First-principles data

Task: estimate the CCSD(T)//ωB97X-D3(BJ) result for dissociative electron ionisation of an isolated Pt(CO)₂ molecule into Pt(CO)⁺, neutral CO and 2 outgoing electrons (remark: not checked against measurements).
Answer: thermochemical reaction threshold ΔE(0 K) 11.29 eV

Q: What does PBE0-D3(BJ)//ωB97X-D3(BJ) give for the gas-phase dissociative ionization e⁻ + Ta(NtBu)(NH2) → Ta(NtBu)⁺ + NH2 + 2 e⁻ (remark: not checked against measurements; a ground state's spin is unsure)?
A: The thermochemical reaction threshold ΔE(0 K) is 10.84 eV.

Q: What does r2SCAN-D4//ωB97X-D3(BJ) give for the gas-phase dissociative ionization e⁻ + V(O)Me3 → VMe3 + O⁺ + 2 e⁻ (remark: not checked against measurements)?
A: The thermochemical reaction threshold ΔE(0 K) is 20.82 eV.

Q: What does CCSD(T)//ωB97X-D3(BJ) give for the gas-phase dissociative electron attachment e⁻ + SiCl2(OiPr) → SiCl(OiPr) + Cl⁻ (remark: not checked against measurements)?
A: The thermochemical reaction threshold ΔE(0 K) is -0.88 eV.